{"compound": "bare Cu(111)", "system": "HfCl4 adsorbed on a full inhibitor layer of CF3C2H4SH (bound by CF3C2H4SH → C3H4SF3* + ½ H2; 6.1 per nm²), 1.48 nm² cell, gas at 10 Pa", "method": "transition-state theory on optB88-vdW//r2SCAN+rVV10", "remark": "not checked against measurements; with estimated vibrations", "base-10 logarithm of the equilibrium fractional coverage of the intact adsorbate at 250 °C, without reactions": -8.8}
{"compound": "amorphous SiO2 with 4.1 OH per nm²", "system": "reaction O-H* + GaCl3 → O-GaCl2* + HCl at a full inhibitor layer of (dimethylamino)trimethylsilane (bound by SiMe3(NMe2) + H* → SiC3H9* + C2H7N; 2.8 per nm²), 1.45 nm² cell", "method": "rev-vdW-DF2//r2SCAN+rVV10", "remark": "not checked against measurements; includes a rearrangement of the surface; one patch of a glass that a learned potential made; the slab has a lower form", "transition-state level, with the zero of energy at the separated reactants [eV]": 0.44, "Ea from the adsorbed state [eV]": 0.98, "shift of the transition-state energy by the inhibitor, inhibited less uninhibited surface, each at its best site [eV]": 0.79, "reaction energy from the separated reactants to the adsorbed products [eV]": 0.32, "overall energy change of reaction from isolated reactants to isolated products [eV]": 0.11}